compound; symmetry; case; theory; remark; result
monoclinic HfO₂; P2₁/c; Ba atom occupying a Hf lattice site complexed with a Li interstitial defect, defect charge of -1; r2SCAN; such values missed their lab check; "initial-state shift in O 1s core-electron binding energy (ΔCEBE) from its perfect-crystal value, for a single atom 0.9 Å from the defect center -0.58 eV; initial-state shift in O 1s core-electron binding energy (ΔCEBE) from its perfect-crystal value, for a single atom 2.2 Å from the defect center -0.22 eV; initial-state shift in O 1s core-electron binding energy (ΔCEBE) from its perfect-crystal value, for a single atom 2.4 Å from the defect center -0.50 eV; initial-state shift in O 1s core-electron binding energy (ΔCEBE) from its perfect-crystal value, for a single atom 2.7 Å from the defect center -0.67 eV; initial-state shift in O 1s core-electron binding energy (ΔCEBE) from its perfect-crystal value, for a single atom 3.0 Å from the defect center 0.10 eV; oxygen 1s initial-state core-level shift (CLS) in binding energy with respect to the pristine crystal, for the one atom with the lower value among 2 inequivalent types 3.2 Å from the center of the defect -0.73 eV"
HfZrO4; Pc; Al on Hf's site next to Y on Hf's site, polar orthorhombic phase, Hf and Zr in alternate (001) planes, charge -2; r2SCAN; such values missed their lab check; "initial-state shift in O 1s core-electron binding energy (ΔCEBE) from its perfect-crystal value, for a single atom 1.2 Å from the defect center -0.66 eV; initial-state shift in O 1s core-electron binding energy (ΔCEBE) from its perfect-crystal value, for a single atom 1.4 Å from the defect center -0.73 eV; initial-state shift in O 1s core-electron binding energy (ΔCEBE) from its perfect-crystal value, for a single atom 2.3 Å from the defect center -0.46 eV; oxygen 1s initial-state core-level shift (CLS) in binding energy with respect to the pristine crystal, for the one atom with the lower value among 2 inequivalent types 2.8 Å from the center of the defect -0.50 eV; initial-state ΔEB(O 1s) w.r.t. perfect crystal (one atom at r = 2.8 Å from defect center, higher-valued of 2 site types at this r) -0.44 eV; initial-state contribution to the O 1s XPS binding-energy shift from the pristine crystal, averaged over 2 atoms 2.9 Å from the defect centre -0.52 eV"
alpha-Al₂O₃; R3̄c; Cl atom occupying an O lattice site complexed with a Ga atom occupying an Al lattice site, defect charge of -1; r2SCAN; such values missed their lab check; "initial-state contribution to the O 1s XPS binding-energy shift from the pristine crystal, averaged over 2 atoms 3.9 Å from the defect centre -0.27 eV; initial-state shift in O 1s core-electron binding energy (ΔCEBE) from its perfect-crystal value, for a single atom 4.1 Å from the defect center -0.14 eV; initial-state shift in O 1s core-electron binding energy (ΔCEBE) from its perfect-crystal value, for a single atom 4.3 Å from the defect center -0.81 eV; initial-state shift in O 1s core-electron binding energy (ΔCEBE) from its perfect-crystal value, for a single atom 5.0 Å from the defect center -0.82 eV"